DFT results

Within DFT-PBEsol, orthorhombic AlN3Sc2 (Imm2, #44) is found to have a static dielectric constant of 11.8.

Within DFT-PBE, monoclinic Ge4NiPd3 (Pm, #6) (-1.2% (001) biaxial strain) is found to have a volume of 16.0 Å³ per atom.